Computed values

crystal & symmetry & system & theory & result \\
\hline
orthorhombic Li1 Mg3 Zn1 & Cmcm & (100) slab & r2SCAN & work function 3.88 eV \\
tetragonal Ga2 Mg1 Te4 & I-4 & (103) slab & r2SCAN & surface energy 0.40 J/m2 \\
GdPb3 & Pm-3m & - & r2SCAN & largest atomic moment 7.18 μB; magnetisation 0.00 T; lead of parallel spins over the best other order -19 meV per magnetic atom \\
trigonal Ca3 Fe3 O14 Sb1 Si2 & P321 & - & r²SCAN+U+rVV10 & density 3.99 g/cm³; energy above competing phases 56 meV/atom \\
triclinic Ga1 S2 & P-1 & - & r²SCAN+D4 & shear modulus 15 GPa; Young's modulus 38 GPa \\
Nb3Mo2 & I4/mmm & - & r²SCAN+rVV10 & plasma frequency along a 7.83 eV; plasma frequency along b 7.83 eV; plasma frequency along c 6.47 eV; highest plasma frequency of any direction 7.83 eV \\
cubic Ga1 Ni3 Sc4 & Im-3m & - & r2SCAN & density 5.39 g/cm³; energy above competing phases 41 meV/atom; cohesive energy 4.59 eV/atom; states at Fermi level 0.60 per eV per atom \\
hexagonal Hf1 Nb1 Pt6 & P6_3/mmc & - & r2SCAN & net magnetic moment 0.00 μB/atom \\